Task: estimate the DFT (r2SCAN) result for ordered LiTa0.5Nb0.5O3 (space group R3).
Answer: m_h* (harmonic average over directions) 1.920 m0